Calculated properties

binary-encounter-Bethe (BEB) theory on G0W0 levels//ωB97X-D3(BJ) run on gaseous SeF6, name: selenium hexafluoride (remark: not checked against measurements) finished: electron-impact TICS at 20 eV = 0.757 Å², electron-impact TICS at 30 eV = 3.58 Å², electron-impact TICS at 50 eV = 6.99 Å², electron-impact TICS at 70 eV = 8.58 Å², electron-impact TICS at 100 eV = 9.42 Å², electron-impact TICS at 200 eV = 8.88 Å²